First-principles data

The 119Sn Mössbauer parameters of tetragonal PdSn₅As₄ in I4/mmm was studied in DFT-r2SCAN, where its average Mössbauer isomer shift (IS) referenced to CaSnO₃ or SnO₂ equals 2.43 mm/s.
Within DFT-r2SCAN, the 119Sn Mössbauer parameters of orthorhombic Mg₆Zn₂Sn in Immm is found to have an average Mössbauer isomer shift (IS) referenced to CaSnO₃ or SnO₂ of 2.14 mm/s.
Within DFT-r2SCAN, the 119Sn Mössbauer spectrum of HfIr4Sn6 in I-42m is found to have an average Mössbauer isomer shift (IS) referenced to CaSnO₃ or SnO₂ of 1.66 mm/s.
Within DFT-r2SCAN, the 119Sn Mössbauer parameters of tetragonal BaGaSn₃ in I4mm is found to have an average Mössbauer isomer shift (IS) referenced to CaSnO₃ or SnO₂ of 2.32 mm/s.
Within DFT-r2SCAN, the 119Sn Mössbauer parameters of orthorhombic AcNiSn₂ in Cmcm is found to have an average Mössbauer isomer shift (IS) referenced to CaSnO₃ or SnO₂ of 1.86 mm/s.
Within DFT-r2SCAN, the 119Sn Mössbauer parameters of tetragonal Sr₂Mg₃AlSn₄ in P-4m2 is found to have an average Mössbauer isomer shift (IS) referenced to CaSnO₃ or SnO₂ of 2.02 mm/s.
Within DFT-r2SCAN, the 119Sn Mössbauer spectrum of Sr2YRh4Sn3 in P-4m2 is found to have an average Mössbauer isomer shift (IS) referenced to CaSnO₃ or SnO₂ of 1.71 mm/s.
The 119Sn Mössbauer parameters of monoclinic Sn₄AsSe₆ in Cc was studied in r2SCAN+rVV10, where its average Mössbauer isomer shift (IS) referenced to CaSnO₃ or SnO₂ equals 3.31 mm/s.
Within DFT-r2SCAN, the 119Sn Mössbauer parameters of monoclinic Ba₂PtSn₂ in C2/m is found to have an average Mössbauer isomer shift (IS) referenced to CaSnO₃ or SnO₂ of 1.98 mm/s.
Within DFT-r2SCAN, the 119Sn Mössbauer parameters of monoclinic PdPtAu₂Sn₆ in P2₁/c is found to have an average Mössbauer isomer shift (IS) referenced to CaSnO₃ or SnO₂ of 2.31 mm/s.